We ran transition-state theory on PBEsol with r2SCAN+rVV10's prefactor on a single Mo adatom at a close-packed step of Cu(100) (remark: the same calculation in r2SCAN+rVV10 missed its lab check on barriers; the adatom is metastable, as it's lower once it enters or rearranges the surface) and found that its rate constant k(25 °C) per path for descent of the step by hopping is 3e-06 s⁻¹, its rate constant k(100 °C) per path for descent of the step by hopping is 0.013 s⁻¹, its rate constant k(250 °C) per path for descent of the step by hopping is 170 s⁻¹ and its rate constant k(400 °C) per path for descent of the step by hopping is 34000 s⁻¹.